With HSE06 hybrid DFT, we obtain for O_i in a-In-Ga-Zn-O (In:Ga:Zn = 1:2:1) (at a site where it rests at charge 0 as a peroxide ion, with O bonded to In at 2.11 Å, In at 2.21 Å, and O bonded to Zn at 2.03 Å, Zn at 2.21 Å, In at 2.25 Å) (remark: a learned potential made the glass; not checked against measurements, and a related check on crystals missed; the RPA puts such levels lower in energy; one site in one model) a charge-state transition level (0/2-) under the CBM of 0.77 eV.
With HSE06 (relaxed in HSE06), we obtain for F on O's site in amorphous In-Ga-Zn oxide (In:Ga:Zn = 2:2:1) (at an O site originally bonded to In at 2.05 Å, In at 2.13 Å, In at 2.16 Å) (remark: a learned potential made the glass; not checked against measurements; one site in one model; includes a lasting rearrangement of the glass) a charge-state transition level (1+/1-) under the CBM of -0.21 eV.
Calculations on an interstitial O2 molecule in amorphous Ga-Zn oxide (Ga:Zn = 2:1) (at a site beside a void where it rests at charge 0 as a triplet O2 molecule, with O bonded to no metal, and O bonded to no metal) with HISS (remark: a learned potential made the glass; not checked against measurements, and a related check on crystals missed; one site in one model) yield a charge-state transition level (0/2-) under the CBM of 1.46 eV, a charge-state transition level (0/1-) under the CBM of 1.37 eV and a charge-state transition level (1-/2-) under the CBM of 1.55 eV.
With DD-RSH-CAM, we obtain for a Si dopant on a Li site (SiLi) in LiNbO3-type LiO3Ta a charge-state transition level (3+/2+) under the CBM of 0.72 eV and a charge-state transition level (2+/1+) under the CBM of 0.20 eV.
With HISS, we obtain for hydrogen-occupied oxygen vacancy (one H) in a-Ga-Sn-Zn-O, metal atomic ratio Ga:Sn:Zn = 1:2:4 (mean over sites) (remark: a learned potential made the glass; not checked against measurements; some of its traps are shallow in r2SCAN, and may ionise in a larger cell; at some sites another trap is over 1 eV lower) a charge-state transition level (1+/1-) under the CBM of 0.01 eV and a (+1/-1) charge transition level below the conduction band minimum, after any downhill hop in each charge state of -0.13 eV.
Calculations on an interstitial O2 molecule in amorphous In-Ga-Zn oxide (In:Ga:Zn = 5:1:3) (mean over sites beside voids) with r2SCAN meta-GGA (remark: a learned potential made the glass; not checked against measurements, and a related check on crystals missed) yield a charge-state transition level (0/2-) under the CBM of 0.15 eV and a charge-state transition level (0/1-) under the CBM of 0.33 eV.
Calculations on a-In-Ga-O (In:Ga = 2:1) containing an O_i defect (at a site where it rests at charge 0 as a peroxide ion, with O bonded to Ga at 1.92 Å, In at 2.18 Å, and O bonded to In at 2.15 Å, In at 2.26 Å) with HSE06 hybrid DFT (remark: a learned potential made the glass; not checked against measurements, and a related check on crystals missed; a single hole may be bound too weakly; one site in one model) yield a charge-state transition level (0/1-) under the CBM of 0.33 eV, a charge-state transition level (1-/2-) under the CBM of 1.26 eV, a charge-state transition level (0/1-) referenced to the VBM of 2.10 eV and a charge-state transition level (1-/2-) referenced to the VBM of 1.18 eV.
With HISS, we obtain for a-InGaZnO (In:Ga:Zn = 5:1:6) with one O atom replaced by Cl (at an O site originally bonded to Ga at 1.87 Å, Zn at 2.02 Å, Zn at 2.10 Å, Zn at 2.14 Å) (remark: a learned potential made the glass; not checked against measurements; one site in one model; one of its charges may have a lower form; may include the glass's own relaxation; includes a lasting rearrangement of the glass) a charge-state transition level (1+/1-) under the CBM of -0.86 eV.